1. MnSe2 (P-3m1): rev-vdW-DF2 enthalpy of formation -0.46 eV per atom; vs lab value: MnSe2 (Pa-3): formation enthalpy -180.5 kJ/mol, or -0.6236 eV/atom (single crystal, 298.15 K, recalculated from 630-760 K with estimated heat capacity, emf)
2. IrAg2CuAl4 (P3m1), +1.5% biaxial strain in the (0001) plane: BEEF-vdW volume per atom 16.6 Å³ per atom
3. ZnAl4As4S (R3m): DFT (LDA) hole effective mass mh* harmonically averaged over directions 0.279 m₀
4. CoAu3In3Sn (Pmm2), no spin: optPBE-vdW (remark: doubtful: it includes the strain energy of another functional's geometry) E − E(FM start) 9.17 meV per Co atom
5. PdP2 (Pa-3), on the lattice of NiP2: DFT-PBEsol ν_VRH 0.343, longitudinal sound velocity vl (polycrystalline) 8.280 km s⁻¹, transverse acoustic velocity vT in polycrystalline form 4.049 km s⁻¹, Debye temperature from elastic constants 574.4 K
6. SrCuS2 (P4/mmm): DFT-PBEsol (remark: without LO-TO splitting) highest-frequency Γ mode without LO–TO splitting 313 cm-1
7. MgZnSnO4 (Cm): AM05 electron band mass 0.28 m₀
8. Ta3NbRu4 (I4/mmm), +0.8% uniaxial strain along [110]: vdW-DF3-opt2 electronic DOS in a window of about ±0.2 eV centered on the Fermi energy 0.854 states/eV per atom